First-principles data

r²SCAN+rVV10 predicts that an ultrathin sheet of Nb$_2$PdS$_2$Se$_4$ (space group No. 12) (1L nanosheet) has an enthalpy of formation of -0.8 eV per atom.
PBEsol predicts that AlBa$_{12}$Zn$_2$ (space group No. 87) has an enthalpy of formation of -0.1 eV per atom.
vdW-DF2 gives CHf$_4$N (space group No. 109) (remark: doubtful: it includes the strain energy of another functional's geometry) an enthalpy of formation of -0.9 eV per atom.
LDA predicts that Cs3IrH6 (space group Fm-3m) (remark: doubtful: it includes the strain energy of another functional's geometry) has an enthalpy of formation of -0.5 eV per atom.
r²SCAN+SOC gives Ge$_4$Ti$_6$Zr (space group No. 166) (remark: doubtful: it includes the strain energy of another functional's geometry) an enthalpy of formation of -0.7 eV per atom.
HSE06 predicts that Cd$_4$S$_3$Se$_2$Zn (space group No. 8) has an enthalpy of formation of -0.8 eV per atom.
PBEsol+D3 predicts that Al$_2$GeTe (space group No. 122) (remark: doubtful: it includes the strain energy of another functional's geometry) has an enthalpy of formation of -0.1 eV per atom.
PBEsol gives Ti5Cr (space group Cmmm) an enthalpy of formation of 0.0 eV per atom.